Calculated properties

Within PBEsol ΔSCF on r2SCAN+rVV10 geometries, a surface N atom (bonded to 2 Si, and to Si of the adsorbate; 0.2 Å below the adsorbate-free surface's top heavy atom; one of 2 alike) beside reacted trisilylamine (split into H6NSi3 (on N and Si) and 3 × H (on Si)) on bare β-Si3N4(0001) (coverage 0.67 per nm²) (remark: its lab check passed, but had no case like this; the surface is metastable, as it has a lower form; other products may be lower) is found to have a N 1s binding energy (referenced to the vacuum level of the adsorbate-free surface, calibrated to one measured line) of 404.00 eV and a XPS chemical shift of N 1s from the substrate component of 1.18 eV.

An N atom (in NH2; bonded to 2 H, and to 2 Cu of the surface) of the adsorbed product of the step NH3 → NH2* + H* (NH3 dissociates at a bond to H) on bare Cu(110) slab (surface coverage 0.93 nm⁻²) was studied in PBEsol ΔSCF on r2SCAN+rVV10 geometries (remark: the product may have lower forms), where its N 1s core-level binding energy (CLBE, Fermi-level reference, aligned to one measured peak) equals 397.69 eV.

Within r2SCAN ΔSCF on r2SCAN+rVV10 geometries, an N atom (in C2H8NSi; bonded to 2 C and Si, and to Al of the surface) of reacted SiH3(NMe2) (split into C2H8NSi (on Al and N) and H (on Al)) on bare AlN(10-10) (coverage 1.08 per nm²) (remark: its lab check passed, but had no case like this; other products may be lower) is found to have a N 1s binding energy (referenced to the vacuum level of the adsorbate-free surface, calibrated to one measured line) of 404.83 eV, a XPS chemical shift of N 1s from the substrate component of 3.73 eV, a N 1s BE shift from the substrate line (initial-state part only) of 3.01 eV and a final-state relaxation term in BE(N 1s) − BE(substrate N 1s) of 0.72 eV.

Within PBEsol ΔSCF on r2SCAN+rVV10 geometries, an N atom (in C8H17CoN2; bonded to 2 C and Co; accepting an H bond from O; one of 2 alike) of the adsorbed product of the step O-H* + Co(iPr-amd)2 → O-Co(iPr-amd)* + HiPr-amd (iPr-amd = N,N'-diisopropylacetamidinato) on α-cristobalite SiO2(101) with 4.9 single silanols per nm² (coverage 0.61 per nm²) (remark: its lab check passed, but had no case like this; the product may have lower forms) is found to have a N 1s binding energy (referenced to the vacuum level of the adsorbate-free surface, calibrated to one measured line) of 403.45 eV.

Within r2SCAN ΔSCF on r2SCAN+rVV10 geometries, an N atom (in C12H30N4W; bonded to 2 C and W, and to Hf of the surface; N-C 1.47 to 1.48 Å, N-W 2.17 Å, N-surface Hf 2.47 Å) of reacted W(NtBu)2(NMe2)2 (turned into C12H31N4OW (with OH from the slab, on Hf and O)) on hydroxylated m-HfO2(-111) slab with 2.3 singly coordinated and 2.3 bridge-bonded OH groups per nm² of surface (surface coverage 0.57 nm⁻²) (remark: its lab check passed, but had no case like this; other products may be lower) is found to have a N 1s binding energy (referenced to the vacuum level of the adsorbate-free surface, calibrated to one measured line) of 402.98 eV.

Within PBEsol ΔSCF on r2SCAN+rVV10 geometries, a surface N atom (bonded to 2 H and Si, and to Ga of the adsorbate; donating an H bond to N; 0.1 Å below the adsorbate-free surface's top heavy atom) beside intact adsorbed GaMe3 on dimerized Si(100) (2×1) fully covered by NH2/H pairs, one per dimer, with the NH2 groups in line along one side of the row (surface coverage 0.85 nm⁻²) (remark: its lab check passed, but had no case like this) is found to have a N 1s binding energy (referenced to the vacuum level of the adsorbate-free surface, calibrated to one measured line) of 402.90 eV.

An N atom (in C4H12HfN2; bonded to 2 C and Hf; one of 2 alike) of the adsorbed product of the step O-H* + O-Hf(NMe2)3* → (O)2Hf(NMe2)2* + HNMe2 (earlier: Hf(NMe2)4 binds at O-H and loses NMe2 as HNMe2) on amorphous Ta2O5 with 4.7 OH per nm² (coverage 0.79 per nm²) was studied in PBEsol ΔSCF on r2SCAN+rVV10 geometries (remark: its lab check passed, but had no case like this; one small patch, and a learned potential made the glass; the surface is metastable, as it has a lower form; the product may have lower forms), where its N 1s binding energy (referenced to the vacuum level of the adsorbate-free surface, calibrated to one measured line) equals 402.74 eV.

An N atom (in C6H18N3Ti; bonded to 2 C and Ti; one of 2 alike) of the adsorbed product of the step Ti(NMe2)4 → Ti(NMe2)3* + NMe2* on clean Ge(100)-p(2×2) surface with asymmetric dimers (surface coverage 0.78 nm⁻²) was studied in PBEsol ΔSCF on r2SCAN+rVV10 geometries (remark: its lab check passed, but had no case like this; the product may have lower forms), where its N 1s binding energy (referenced to the vacuum level of the adsorbate-free surface, calibrated to one measured line) equals 403.27 eV.

An N atom (bonded to 3 Si, and to Zr of the surface) of intact adsorbed trisilylamine on clean (-111) face of ZrO2 in the monoclinic phase (surface coverage 0.75 nm⁻²) was studied in PBEsol ΔSCF on r2SCAN+rVV10 geometries (remark: its lab check passed, but had no case like this; at best metastable, as a reacted form is lower), where its N 1s binding energy (referenced to the vacuum level of the adsorbate-free surface, calibrated to one measured line) equals 402.56 eV.

A surface N atom (bonded to 5 Ti, and to Zr of the adsorbate; 0.1 Å above the adsorbate-free surface's top heavy atom) beside the adsorbed product of the step ZrCp(NMe2)3 → Zr(C5H5)(NMe2)2* + NMe2* on bare, unpassivated (100) TiN (surface coverage 0.86 nm⁻²) was studied in r2SCAN ΔSCF on r2SCAN+rVV10 geometries (remark: its lab check passed, but had no case like this; the program warned about the relaxation's electronic state; the product may have lower forms), where its N 1s core-level binding energy (CLBE, Fermi-level reference, aligned to one measured peak) equals 397.53 eV, its XPS chemical shift of N 1s from the substrate component equals 0.31 eV, its N 1s BE shift from the substrate line (initial-state part only) equals 0.31 eV and its final-state relaxation term in BE(N 1s) − BE(substrate N 1s) equals 0.00 eV.

An N atom (in C8H21N2Si; bonded to H, C and Si) of reacted SiH2(NHtBu)2 (split into C8H21N2Si (on O) and H (on Mo)) on O-covered Mo(110) (0.50 ML, threefold sites, 2×1) (surface coverage 0.55 nm⁻²) was studied in PBEsol ΔSCF on r2SCAN+rVV10 geometries (remark: its lab check passed, but had no case like this; other products may be lower), where its N 1s core-level binding energy (CLBE, Fermi-level reference, aligned to one measured peak) equals 398.57 eV.